Simulation summary

At the vdW-DF-cx level, CaCuO2 (Cmmm) (uniaxial strain ε = +1.5% along [001]) shows an average DOS within approximately ±0.2 eV of the Fermi level of 0.265 states/eV per atom.